Computed values

HSE06+D3 gives ZrSn3Se8 (P-3m1) (+1.12% shear strain between [11-20] and [0001]) a calculated direct gap Eg,dir of 1.010 eV, a total energy per atom referenced to zero strain of 0.083 meV atom⁻¹ and a shear stress component of 0.068 GPa.
HSE06 predicts that C5H8F4N2O (C2/c) has a calculated direct gap Eg,dir of 6.412 eV.
r²SCAN+rVV10 predicts that trigonal ordered Hf0.5Zr0.5S0.25Se1.75 (P3m1) has a calculated direct gap Eg,dir of 1.379 eV.
HSE06 gives tetragonal AgCuInGaSe4 (I-4) (+3% (100) biaxial strain, out-of-plane dimension fixed) a calculated direct gap Eg,dir of 0.945 eV, a total energy per atom referenced to zero strain of 15.48 meV atom⁻¹ and a ⟨σ∥⟩ (tension positive) of 3.166 GPa.